Computed values

Calculations on F interstitial in amorphous In-Ga-Zn-O (In:Ga:Zn = 3:2:1) (charge state -1, fluoride ion, F–In bond lengths 2.16 and 2.26 Å) with DFT (r2SCAN) (remark: a learned potential made the glass) yield an ω_max of the defect (harmonic, host fixed) of 373 cm^-1 and a q_Bader of that F of -0.80 e.
Calculations on interstitial F in amorphous Ga-Zn oxide (Ga:Zn = 5:1) (charge -1, as a fluoride ion, with F bonded to Ga at 1.94 Å, Ga at 1.96 Å) with DFT (r2SCAN) (remark: a learned potential made the glass) yield an ω_max of the defect (harmonic, host fixed) of 473 cm^-1 and a q_Bader of that F of -0.81 e.
With DFT (r2SCAN), we obtain for oxygen interstitial (O_i) in amorphous In-Ga oxide with In:Ga = 3:1 (charge -2, as an oxide ion, with O bonded to Ga at 1.82 Å, In at 2.13 Å, In at 2.19 Å, In at 2.37 Å) (remark: a learned potential made the glass) an ω_max of the defect (harmonic, host fixed) of 680 cm^-1 and a q_Bader of that O of -1.30 e.